Compound	Symmetry	System	measured	Theory	Remark	Result
PdCoSi2	P21	(100) surface, 9.3 Å film	-	DFT-PBE	-	surface energy 0.84 J/m²
ordered SnSe0.625S0.375	Cm	-	-	DFT-PBE	doubtful: it includes the strain energy of another functional's geometry	formation energy -0.44 eV per atom
SnTiSe4	P21/m	2D sheet, 1 layer	-	PBE+D3(BJ)	-	ionization energy 5.49 eV
cubic LuH2	-	(110) surface, 14.2 Å film	-	DFT-PBEsol	doubtful: it includes the strain energy of another functional's geometry	surface energy 1.39 J/m²
NiCoFe	Imm2	-	-	SevenNet-l3i5 (machine-learned potential)	-	volume 10.9 Å³ per atom
Zn2MgSe3	Imm2	(010) surface, 18.3 Å film	-	TPSS	-	electron affinity 3.96 eV
AlBP2	C2/m	P-site Ge (next to 1 B), 12.5% Ge	-	DFT-PBEsol	-	density of states within about 0.4 eV of the Fermi level 0.089 states/eV per atom
hcp Ni	-	(0001) surface, 12.1 Å film	Ni (Fm-3m): work function = 5.22 eV	DFT (LDA)	-	work function 5.51 eV